Relaxed structures from a DFT study of the gas-phase protolysis Ru(MeCp)2 + HI → Ru(MeCp)I + MeCpH; MeCpH: 1-methylcyclopentadiene

They can include metastable forms and fragments. Learned potentials proposed many of the starting structures.

A free molecule (6 C, 7 H, 1 I and 1 Ru atoms, singlet), relaxed in ωB97X-D3(BJ):
15
pbc="F F F"
Ru -0.369 0.03 1.451
C -1.225 -0.003 -1.615
H -1.847 0.896 -1.508
H -0.813 -0.024 -2.637
H -1.871 -0.883 -1.481
C -0.118 -0.003 -0.606
C 0.507 -1.159 -0.016
H 0.226 -2.195 -0.204
C 1.539 -0.714 0.876
H 2.17 -1.353 1.494
C 1.559 0.712 0.852
H 2.207 1.353 1.449
C 0.539 1.154 -0.053
H 0.285 2.191 -0.274
I -2.789 -0.003 2.27

The products' complex (12 C, 15 H, 1 I and 1 Ru atoms, singlet), relaxed in ωB97X-D3(BJ):
29
pbc="F F F"
Ru 0.635 0.389 0
C -2.297 0.829 -1.521
H -2.403 -0.248 -1.717
H -2.83 1.067 -0.59
H -2.79 1.37 -2.346
C -0.855 1.228 -1.423
C -0.321 2.269 -0.631
H -0.884 2.899 0.054
C 1.108 2.354 -0.871
H 1.788 3.056 -0.394
C 1.452 1.362 -1.813
H 2.449 1.16 -2.201
C 0.254 0.631 -2.119
H 0.18 -0.206 -2.814
C -1.555 -1.19 1.945
H -1.766 -2.136 2.474
H -2.367 -1.007 1.226
H -1.556 -0.378 2.688
C -0.224 -1.256 1.26
C -0.016 -1.641 -0.086
H -0.785 -1.9 -0.814
C 1.404 -1.559 -0.344
H 1.893 -1.755 -1.299
C 2.013 -1.122 0.857
H 3.087 -0.964 0.962
C 1.087 -1.504 2.002
H 1.191 -2.572 2.283
I 0.902 1.718 2.33
H 1.206 -0.892 2.9
